{"compound": "DyPdIn", "space_group": "P-62m", "method": "DFT-r2SCAN", "remark": "4f moments left out", "net spin moment [μB per atom]": 0.00}
{"compound": "Li4Cu2AsP", "space_group": "Pmn2_1", "method": "DFT-r2SCAN", "net spin moment [μB per atom]": 0.00}
{"compound": "AuCrS2", "space_group": "R-3m", "method": "r2SCAN+rVV10", "net spin moment [μB per atom]": 0.00}
{"compound": "Pd6In2B", "space_group": "Fm-3m", "method": "DFT-r2SCAN", "net spin moment [μB per atom]": 0.00}
{"compound": "CoCuGa2", "space_group": "P4/mmm", "method": "DFT-r2SCAN", "net spin moment [μB per atom]": 0.00}
{"compound": "ReCu3As2Se2", "space_group": "Cmm2", "method": "DFT-r2SCAN", "net spin moment [μB per atom]": 0.00}
{"compound": "hexagonal CdSe", "method": "r2SCAN+rVV10", "net spin moment [μB per atom]": 0.00}
{"compound": "CoTcSi14N32", "space_group": "P-1", "method": "DFT-r2SCAN", "remark": "the magnetic order is undecided", "net spin moment [μB per atom]": 0.04}
{"compound": "Co2PdO4", "space_group": "P-3m1", "method": "DFT-r2SCAN", "remark": "the magnetic order is undecided", "net spin moment [μB per atom]": 0.00}
{"compound": "Zr6HgAl6C9Sb2", "space_group": "R-3m", "method": "r2SCAN+rVV10", "net spin moment [μB per atom]": 0.00}
{"compound": "Ba3SiTe5", "space_group": "I4/mcm", "method": "DFT-r2SCAN", "net spin moment [μB per atom]": 0.00}
{"compound": "In2Nb6P3S6", "space_group": "P-62m", "method": "DFT-r2SCAN", "net spin moment [μB per atom]": 0.00}
{"compound": "(NO2)7Pd(NO)(PF6)8", "space_group": "Pm", "method": "HSE06+D3", "net spin moment [μB per atom]": 0.00}
{"compound": "Pt8Te7", "space_group": "R3m", "method": "r2SCAN+rVV10", "net spin moment [μB per atom]": 0.00}
{"compound": "Ba2Bi2O5", "space_group": "P3121", "method": "r2SCAN+U", "net spin moment [μB per atom]": 0.00}
{"compound": "cobalt talc (Co3Si4O10(OH)2)", "space_group": "P-1", "method": "r2SCAN+U+rVV10", "remark": "the magnetic order is undecided", "net spin moment [μB per atom]": 0.43}
{"compound": "CaGaAl3O7", "space_group": "C2", "method": "DFT-HSE06", "net spin moment [μB per atom]": 0.00}
{"compound": "FeAsO4", "space_group": "P-1", "method": "r2SCAN+U", "net spin moment [μB per atom]": 0.00}
{"compound": "Li2Ni2Ga3", "space_group": "R-3m", "method": "DFT-r2SCAN", "net spin moment [μB per atom]": 0.00}
{"compound": "Na3LiBi4Se8", "space_group": "R-3m", "method": "r2SCAN+rVV10", "net spin moment [μB per atom]": 0.00}
{"compound": "CsBaTa3Ru8In2Sn5", "space_group": "Pmm2", "method": "r2SCAN+rVV10", "remark": "the magnetic order is undecided", "net spin moment [μB per atom]": 0.04}
{"compound": "Bi12MoO20", "space_group": "I23", "method": "DFT-PBEsol", "net spin moment [μB per atom]": 0.00}
{"compound": "Ir4Si9", "space_group": "I4/m", "method": "DFT-r2SCAN", "net spin moment [μB per atom]": 0.00}
{"compound": "Ba16Sr7HgU8O48", "space_group": "I4/mmm", "method": "DFT-HSE06", "net spin moment [μB per atom]": 0.00}
{"compound": "Na3VSe4", "space_group": "P2_12_12_1", "method": "r2SCAN+rVV10", "net spin moment [μB per atom]": 0.00}
{"compound": "NiFe2(PO4)2", "space_group": "P2_1/c", "method": "r2SCAN+U", "remark": "the magnetic order is undecided", "net spin moment [μB per atom]": 0.15}
{"compound": "ZnAu2SiTe4", "space_group": "P-4", "method": "DFT-HSE06", "net spin moment [μB per atom]": 0.00}
{"compound": "V4WC4", "space_group": "P2_1/c", "method": "DFT-r2SCAN", "net spin moment [μB per atom]": 0.00}
{"compound": "CHP", "space_group": "R3m", "method": "r2SCAN+rVV10", "net spin moment [μB per atom]": 0.00}
{"compound": "NaCaMgCo2Ge2", "space_group": "P4/nmm", "method": "DFT-PBEsol", "net spin moment [μB per atom]": 0.00}
{"compound": "Ag2S5", "space_group": "C2", "method": "r2SCAN+rVV10", "net spin moment [μB per atom]": 0.00}
{"compound": "Cs2SnF4", "space_group": "Fmm2", "method": "DFT-r2SCAN", "net spin moment [μB per atom]": 0.00}